First-principles data

Crystal	Symmetry	Theory	Result
monoclinic Pu2CuSi2	C2/m, #12	r²SCAN	mean atoms-in-molecules (AIM) charge on Pu 1.10 e; mean atoms-in-molecules (AIM) charge on Cu -0.39 e; mean atoms-in-molecules (AIM) charge on Si -0.91 e
monoclinic CsLu5Se8	C2/m, #12	r²SCAN+rVV10	mean atoms-in-molecules (AIM) charge on Cs 0.84 e; mean atoms-in-molecules (AIM) charge on Lu 1.90 e; mean atoms-in-molecules (AIM) charge on Se -1.29 e
orthorhombic Sc2Zn5Sn	Cmcm, #63	r²SCAN	mean atoms-in-molecules (AIM) charge on Sc 1.53 e; mean atoms-in-molecules (AIM) charge on Zn -0.39 e; mean atoms-in-molecules (AIM) charge on Sn -1.14 e
tetragonal Ca6MgIn	I4/mmm, #139	r²SCAN	mean atoms-in-molecules (AIM) charge on Ca 0.70 e; mean atoms-in-molecules (AIM) charge on Mg -1.66 e; mean atoms-in-molecules (AIM) charge on In -2.57 e
tetragonal Ta5Ga2Ge	I4/mcm, #140	r²SCAN	mean atoms-in-molecules (AIM) charge on Ta 0.67 e; mean atoms-in-molecules (AIM) charge on Ga -1.01 e; mean atoms-in-molecules (AIM) charge on Ge -1.32 e
tetragonal Mg4Au5Ge	P4/mmm, #123	r²SCAN	mean atoms-in-molecules (AIM) charge on Mg 1.62 e; mean atoms-in-molecules (AIM) charge on Au -1.36 e; mean atoms-in-molecules (AIM) charge on Ge 0.28 e
tetragonal CaLa2Al	P4/mmm, #123	r²SCAN	mean atoms-in-molecules (AIM) charge on Ca 0.64 e; mean atoms-in-molecules (AIM) charge on La 0.39 e; mean atoms-in-molecules (AIM) charge on Al -1.42 e
orthorhombic Ti12SnSb3	Pmmm, #47	r²SCAN	mean atoms-in-molecules (AIM) charge on Ti 0.60 e; mean atoms-in-molecules (AIM) charge on Sn -1.79 e; mean atoms-in-molecules (AIM) charge on Sb -1.80 e
Cs2AgI3	Pnma	r²SCAN+rVV10	mean atoms-in-molecules (AIM) charge on Cs 0.81 e; mean atoms-in-molecules (AIM) charge on Ag 0.30 e; mean atoms-in-molecules (AIM) charge on I -0.64 e
rhombohedral TiBe3	R-3m, #166	r²SCAN	mean atoms-in-molecules (AIM) charge on Ti 1.14 e; mean atoms-in-molecules (AIM) charge on Be -0.38 e
monoclinic CuGeSiP3	Cm, #8	r²SCAN	mean atoms-in-molecules (AIM) charge on Cu 0.27 e; mean atoms-in-molecules (AIM) charge on Ge 0.74 e; mean atoms-in-molecules (AIM) charge on Si 2.03 e; mean atoms-in-molecules (AIM) charge on P -1.01 e
tetragonal VCu5Zn4	P4/mmm, #123	r²SCAN	mean atoms-in-molecules (AIM) charge on V 0.85 e; mean atoms-in-molecules (AIM) charge on Cu -0.30 e; mean atoms-in-molecules (AIM) charge on Zn 0.16 e